Calculated properties

Compound; Space group; Case; Method; Remark; Calculated band gap [eV]; experiment
Zr10CrSb5; I422; uniaxial [110] strain of -1%; revPBE; -; 0.00; -
GeSi2; I-4m2; -; PBE0@PBE; -; 1.67; -
Ta2Se3S; -; 2D sheet; DFT (PBEsol); -; 0.00; -
CdI2-type FeBr2; P-3m1; -2% uniaxial strain along [11-20]; rev-vdW-DF2; -; 0.00; -
K3LaCl6; Fm-3m; -; PBE+D3(BJ); -; 4.51; -
HfNiGe2; Pmmn; -; WC; -; 0.00; -
anatase TiO2; I41/amd; at 4 GPa; GLLB-SC; -; 4.22; TiO2 (anatase, I41/amd) at ambient pressure: band gap 3.25 eV
PbFCl-type SrFCl; -; -; GW (G0W0 from PBEsol); -; 8.63; -
ScH3O3; P63/m; -; LAK; -; 5.06; -
Pb2TiSnO6; P4mm; uniaxial [110] strain of +1%; r²SCAN+rVV10; -; 1.63; -
ZrPdSi2; Pmn21; -1% uniaxial strain along [001]; DFT (PBE); -; 0.00; -
CaBi2SnO6; R-3; -; HSE06@PBE; -; 3.99; -
Ni2GeSi; Pmn21; lattice fixed to that of Pd2GeSi; RPBE; -; 0.00; -
Zr4Nb2C3N3; P-3m1; P-3m1 order with 33% unlike pairs; DFT (PBE); -; 0.00; -
cadmium indium telluride; Fmm2; -; HSE06@PBE; -; 1.22; CdIn2Te4 (I-4): band gap 1.15 eV (indirect)
Ga5Al3N8; Cm; Cm ordered phase, 50% dissimilar pairs; GLLB-SC; -; 4.26; -
MoSeTe; P-6m2; -; DFT (PBEsol); -; 0.56; -
Al5P4Bi; I-4; -; TPSS; -; 1.33; -
InAl2As3; P3m1; -; DFT (PBEsol); -; 0.81; -
Zr4SeTe7; P3m1; on the lattice of Mo4SeTe7; rVV10; -; 0.00; -
MoAg; Cmmm; (010)-plane biaxial strain: +2.4%; DFT (PBEsol); -; 0.00; -
CaSrSn2O6; P4/mmm; -; HSE06@PBE; -; 3.33; -
HfSn5N8; F-43m; -; DFT (PBEsol); -; 0.79; -
GeSb2S2Te2; Cm; at 0.5 GPa; hybrid DFT (HSE06); doubtful: the gap is so narrow that the bands may be crossed or inverted; 0.11; -